DFT results

At the r²SCAN level, Zn3Al4O9 in #160 shows an EST (hole) of 0.43 eV and an ε_STH − ε_VBM of 1.18 eV. According to PBEsol, YNi3P3 in #139 has a net magnetic moment μ of 0.00 μB/atom. According to r2SCAN+rVV10, Ti3TaVO11 in P21/m has a formation enthalpy of -3.08 eV per atom. At the r²SCAN level, Ti6Sn2H in I4/mmm shows a bulk modulus B of 115 GPa. According to r²SCAN, Nb39O40 in R-3 (no spin) has a formation enthalpy of -2.22 eV per atom. At the r²SCAN level, a neutral missing nitrogen atom in TiMoN2 in #194 (μ_N at the N-rich limit) shows a formation energy E_f of 0.65 eV. At the RPBE level, alpha-aluminium oxide(0001) (slab: large) shows an adsorption energy of OH calculated with the RPBE functional of 0.95 eV. According to r²SCAN, Be4Ga8Sn4As16H in #3 has a net magnetic moment μ of 0.00 μB/atom. At the vdW-DF-cx level, LiCu3Ti2O6 in C2/m shows a ρ_calc of 4.89 g/cm³ and an energy relative to competing phases of -9 meV atom⁻¹. According to r²SCAN, Li2Mn2Al3 in #139 has a net magnetic moment μ of 0.00 μB/atom. At the PBEsol level, TaNb2N3 in P-6m2 shows a bulk modulus B of 346 GPa. At the r²SCAN level, NiVO3 in #63 shows a saturation magnetisation μ_0M_s of 0.00 T and a FM stabilisation energy against the most favourable competing order of -22 meV per magnetic atom.